First-principles data

clean Cu(111) surface versus an a-HfO2 surface with 6.7 OH groups per nm², initial uptake of dimethylbis(methylcyclopentadienyl)hafnium with no inhibitor, precursor supplied at 10 Pa | transition-state theory on rev-vdW-DF2//r²SCAN+rVV10 (no better than guessing on published processes) (remark: this method missed its lab check on sticking probabilities; first steps on ideal surfaces, not a film's selectivity; one patch of a glass that a learned potential made; the limits are for a further step that takes 1 s or no time; this approach missed its lab check on selectivity; uptake on Cu(111) may be too high; uptake on HfO2 is rough) | lower bound on the uptake rate on Cu(111) relative to that on HfO2 at 150 °C, as log10 -5.4 | lower bound on the uptake rate on Cu(111) relative to that on HfO2 at 250 °C, as log10 -3.9 | lower bound on the uptake rate on Cu(111) relative to that on HfO2 at 350 °C, as log10 -2.8 | upper limit of the common logarithm of the uptake rate on Cu(111) divided by that on HfO2, 150 °C -2.3 | upper limit of the common logarithm of the uptake rate on Cu(111) divided by that on HfO2, 250 °C -1.7 | upper limit of the common logarithm of the uptake rate on Cu(111) divided by that on HfO2, 350 °C -1.3